ZnK₄AsP (R3m, no. 160)
functional: PBEsol
conduction-band effective mass: 0.25 mₑ

Bi₂LaO₄Cl (P4/mmm, no. 123), +1% biaxial strain parallel to (001), zero out-of-plane strain
functional: r2SCAN
conduction-band effective mass: 0.31 mₑ